First-principles data

ScHf₃Mn₈ in Cm | DFT (r2SCAN) (remark: metallic, and in good metals electrons carry most of the heat) | ratio of bulk modulus to shear modulus 0.98 | longitudinal speed of sound 4.60 km s⁻¹ | shear wave velocity 3.03 km s⁻¹ | average sound speed v_avg 3.32 km s⁻¹ | TD 391 K | minimum phonon thermal conductivity 0.93 W m⁻¹ K⁻¹
SrAu₆Al in R3̄m | DFT (r2SCAN) | spectral reflectance R(λ) at 450 nm 61 % | spectral reflectance R(λ) at 550 nm 66 % | spectral reflectance R(λ) at 633 nm 67 % | spectral reflectance R(λ) at 650 nm 67 %
Ti₆Fe₅Ir in Cmmm | DFT (r2SCAN) | ρλ figure of merit along the worst transport axis 15.6 ×10⁻¹⁶ Ω m² | spin polarization of the current 55 %
NiAuIn₂ in Imm2 | DFT (r2SCAN) | formation enthalpy -0.16 eV/atom
PtAgAu₄ in Cmc2₁ | DFT (r2SCAN) | lightness in the CIE L*a*b* color space 82 | a* 1 | b* value 6 | C* (CIELAB color) 6
TmPtAs in P63/mmc | DFT (r2SCAN) | total DOS at the Fermi energy calculated with SOC 0.21 per eV per atom
LaMnCoGe2 in I-4m2 | DFT (r2SCAN) | occupation n_5d per La atom 2.3 | centroid of the occupied La 5d PDOS (EF = 0) -2.57 eV | occupation n_4f per La atom 0.2 | centroid of the occupied La 4f PDOS (EF = 0) -1.76 eV | occupation n_3d per Mn atom 5.6 | centroid of the occupied Mn 3d PDOS (EF = 0) -3.11 eV
Ti3TaNb in C2/m | DFT (r2SCAN) | elastic modulus c46 -13.7 GPa